| Crystal | Space group | Case | Method | Remark | Result | experiment |
|---|---|---|---|---|---|---|
| cubic AlMoO<sub>6</sub>Sr<sub>2</sub> | Fm-3m, No. 225 | neutral vacant Al site, 40-atom cell | HSE | - | DOS within ~0.4 eV of E<sub>F</sub> 0.101 states/eV per atom; spin polarisation of the electronic states near the Fermi level 85.71 %; net spin magnetisation per cell 1 Bohr magnetons; maximum site-projected spin moment 0.271 Bohr magnetons | - |
| monoclinic Co<sub>2</sub>GeSn(001) | P2<sub>1</sub>/c, No. 14 | 8.1 Å film | r²SCAN | - | E<sub>surf</sub> 1.80 J/m2 | - |
| orthorhombic Mo<sub>3</sub>Nb<sub>2</sub>Ti(010) | Amm2, No. 38 | 4.6 Å film | HSE | - | calculated band gap 0.00 eV | - |
| ilmenite NiTiO3 | R-3 | Se substituting for Ti, 1 in 8 | r²SCAN+rVV10 | not the ground state | net spin magnetisation per cell 16 Bohr magnetons; maximum site-projected spin moment 1.669 Bohr magnetons | - |
| Mg3YZn3 | P63/m | (0001) surface, 11.4 Å film | GGA-PBEsol | - | E<sub>surf</sub> 1.06 J/m2 | - |
| tetragonal Se<sub>2</sub>Si | P-4m2, No. 115 | sheet, 1 layer | LDA | - | EA 3.62 eV | - |
| BaGaAlTe4 | P4/nbm | - | GGA-PBEsol | - | volume per atom 33.7 Å³/atom | - |
| MgZn2S2Te | Imm2 | Cu substituting for Mg, 1 in 5 | r²SCAN | - | a 3.914 Å; lattice parameter b 4.059 Å; cell length c 17.41 Å; avg. dopant–NN distance (4 neighbors) 2.455 Å; per-atom volume change ΔV/V<sub>0</sub> -2.078 % | - |
| hexagonal GaMg<sub>3</sub>(11-20) | P-6m2, No. 187 | 4.8 Å film | GGA-PBEsol | - | workfunction 3.52 eV | - |
| Ba8Pd3P | R-3m | neutral Pd vacancy, 24-atom cell, from the pure elements | GGA-PBEsol | - | E<sub>form</sub> 1.12 eV | - |
| orthorhombic AgCu<sub>5</sub>(010) | Amm2, No. 38 | 6.6 Å film | r²SCAN | - | mean nearest-neighbour distance 2.451 Å; distance between the top and bottom atomic planes of the slab 5.636 Å; shortest interatomic distance d<sub>min</sub> 2.379 Å | - |
| roquesite (CuInS<sub>2</sub>) | - | B dopant on an In site, 1 in 8 | HSE | - | calculated maximum gap around the Fermi energy 1.488 eV; calculated energy gap between occupied and unoccupied states 1.488 eV | undoped CuInS2 (tetragonal, I-42d): band gap = 1.5 eV (direct) |